orthorhombic Ga3 Ge4 La2 [No. 64] was studied in r2SCAN, where its cell volume per atom equals 21.2 Å³/atom.
cubic ordered Hf0.5Ti0.5Nb [No. 216] was studied in r2SCAN, where its mean Ti spin magnetic moment including the spin polarization it induces equals 2.14 μB.
Within r2SCAN+rVV10, cubic Br6 Cs2 Eu1 Li1 [No. 225] is found to have a splitting between the top valence band and the next same-spin band of 0.00 eV.
Within r2SCAN, orthorhombic Mo12 Ni1 Si3 [No. 47] (remark: metallic, and in good metals electrons carry most of the heat) is found to have a ratio of bulk modulus to shear modulus of 1.92, a speed of longitudinal sound waves of 6.97 km/s, a shear-wave speed cs of 3.87 km/s, a vm of 4.31 km/s, a ΘD of 526 K and a theoretical minimum κL of 1.4 W m-1 K-1.
Within r2SCAN, rhombohedral Ce1 Li4 Np3 S8 [No. 166] is found to have a cell volume per atom of 21.9 Å³/atom.
Within r2SCAN+rVV10, Ba4Ga2Te2S5 [P4/mbm] is found to have an electron band mass of 0.94 m0.
Within r2SCAN, orthorhombic Ac1 Ni1 Sn2 [No. 63] is found to have an avg. Im ε_inter for λ from 800 to 2500 nm of 23.
tetragonal Ce4 Pa1 S10 [No. 87] was studied in r2SCAN, where its magnetization equals 0.033 T and its electron spin polarisation at εF equals 100 %.
tetragonal Ca2 Pd3 Si4 Zn1 [No. 115] was studied in r2SCAN (remark: metallic, and in good metals electrons carry most of the heat), where its ratio of bulk modulus to shear modulus equals 2.81, its speed of longitudinal sound waves equals 5.37 km/s, its shear-wave speed cs equals 2.64 km/s, its vm equals 2.96 km/s, its ΘD equals 340 K and its theoretical minimum κL equals 0.88 W m-1 K-1.
rhombohedral Cr1 Li3 Pu3 S8 [No. 166] was studied in HSE06, where its calculated bandgap equals 0.80 eV.
Within r2SCAN+rVV10, cubic Br1 N1 Si2 Sr6 [No. 225] is found to have an electron band mass of 0.18 m0.
Within r2SCAN+SOC, monoclinic Fr2 Ge1 S3 [No. 12] is found to have a r2SCAN+SOC band gap of 2.78 eV.
Within r2SCAN+rVV10, orthorhombic As1 Mg1 P1 Sr2 [No. 36] is found to have an EFG Vzz (Mg) of -1.06 ×10²¹ V/m², a ηQ(Mg) of 0.72, a magnitude of the Mg quadrupole coupling constant of 5.09 MHz, a position of the highest-frequency peak in the magnesium NQR spectrum of 1.41 MHz, an EFG Vzz (As) of -7.24 ×10²¹ V/m² and a ηQ(As) of 0.88.
Within r2SCAN+rVV10, PdI2Br [Pmmn] is found to have a minimum palladium–bromine bond distance d_min of 2.55 Å and a minimum palladium–iodine bond distance d_min of 2.65 Å.
rhombohedral Au1 Co1 Se2 [No. 166] was studied in r2SCAN, where its shear modulus equals 35.2 GPa, its modulus of elasticity in tension equals 93.8 GPa, its Poisson's coefficient ν equals 0.33, its density ρ equals 8.72 g/cm3, its hydrostatic bulk modulus equals 86.8 GPa and its universal anisotropic index equals 3.0.
Ni3RuRh3 [P63/m] was studied in r2SCAN, where its nearest-neighbour spacing d(Ni–Ni) equals 2.52 Å, its minimum nickel–rhodium bond distance d_min equals 2.53 Å and its minimum ruthenium–rhodium bond distance d_min equals 2.60 Å.
orthorhombic Ir1 Mg2 P1 [No. 38] was studied in r2SCAN, where its minimum iridium–phosphorus bond distance d_min equals 2.25 Å and its minimum magnesium–phosphorus bond distance d_min equals 2.67 Å.
Within HSE06, KAgGeF6 [P312] is found to have a calculated smallest valence-to-conduction band separation at the same k-point of 4.97 eV, a calculated band gap including spin-orbit coupling of 4.82 eV and a calculated minimum direct band gap with spin-orbit coupling of 4.85 eV.
tetragonal Ag4 F10 Pu1 [No. 87] was studied in r2SCAN+U, where its per-atom electron population of the occupied F(2p) states equals 5.6 and its occupied F 2p band center relative to the Fermi level equals -3.88 eV.
Within r2SCAN, RhSbS [P213] is found to have a band gap pressure coefficient of 8.1 meV/GPa, a calculated ∂Eg/∂(ln V) of -1.06 eV, a calculated direct band gap deformation potential ∂Eg,dir/∂ln V of -0.75 eV and a hydrostatic bulk modulus of 131 GPa.
Within r2SCAN, MgNiB4 [Cmmm] is found to have a per-atom electron population of the occupied Ni(3d) states of 8.6, an occupied Ni 3d band center relative to the Fermi level of -3.15 eV, a per-atom electron population of the occupied B(2p) states of 2.8 and an occupied B 2p band center relative to the Fermi level of -4.85 eV.
Within HSE06, monoclinic Cl7 S1 Ta3 [No. 8] is found to have a calculated smallest valence-to-conduction band separation at the same k-point of 1.73 eV, a calculated band gap including spin-orbit coupling of 1.72 eV and a calculated minimum direct band gap with spin-orbit coupling of 1.74 eV.
Within r2SCAN+rVV10, CsIBr6 [C2/m] is found to have a ΔHf of -0.53 eV per atom.
Within r2SCAN, hexagonal Ga1 Pt2 Sc1 [No. 194] is found to have an average QTAIM atomic volume of Sc of 10.4 Å³, an average QTAIM atomic volume of Pt of 22.3 Å³ and an average QTAIM atomic volume of Ga of 13.2 Å³.